Computed values

DFT (PBEsol) predicts that ordered Sc0.5Ga0.5NO4 (P-4, tetragonal) has a ΔE_f of -1.02 eV atom⁻¹.
r2SCAN meta-GGA gives HfSnGe2O8 (I-4m2) (remark: doubtful: it includes the strain energy of another functional's geometry) a ΔE_f of -2.29 eV atom⁻¹.
DFT (PBEsol) gives Ga3NPAs (P3m1, trigonal) a ΔE_f of -0.18 eV atom⁻¹.
SevenNet-l3i5 (machine-learned potential) predicts that HfZr2N3 (P-3m1) has a ΔE_f of -1.75 eV atom⁻¹.
PBE+U gives InCr3O6 (R3, rhombohedral) a ΔE_f of -2.23 eV atom⁻¹.
LAK gives TiAl3C3 (P63/mmc, hexagonal) (remark: doubtful: it includes the strain energy of another functional's geometry) a ΔE_f of -0.36 eV atom⁻¹.
DFT (PBE) predicts that ordered ReSSe0.5Te0.5 (P3m1, trigonal) (remark: doubtful: it includes the strain energy of another functional's geometry) has a ΔE_f of -0.08 eV atom⁻¹.
DFT (PBE) gives ZrTa2C3 (P-3m1) (remark: doubtful: it includes the strain energy of another functional's geometry) a ΔE_f of -0.76 eV atom⁻¹.
SevenNet-l3i5 (machine-learned potential) gives ordered Ge0.5Si0.5O2 (Cmmm, orthorhombic) a ΔE_f of -2.10 eV atom⁻¹.
AM05 gives ordered NiSe0.25Te0.75 (P-3m1, trigonal) (25% unlike-species pairs, P-3m1 ordering) a ΔE_f of -0.08 eV atom⁻¹.
DFT (PBE) predicts that Sc2Ni2SnS (R3m, rhombohedral) (remark: doubtful: it includes the strain energy of another functional's geometry) has a ΔE_f of -0.72 eV atom⁻¹.
rev-vdW-DF2 gives GeSb4S4 (P-3m1, trigonal) a ΔE_f of -0.25 eV atom⁻¹.